| crystal | space group | system | functional | lattice constant a [Å] | lattice constant c [Å] | density [g/cm³] | mean distance to the nearest neighbour [Å] | shortest distance from O to its first shell of neighbours [Å] | longest distance from O to its first shell of neighbours [Å] |
|---|---|---|---|---|---|---|---|---|---|
| Cs3O4F | I4/mmm, No. 139 | pressure: 8 GPa | DFT (r2SCAN) | 4.031 | 19.27 | 5.109 | 2.030 | 1.332 | 1.332 |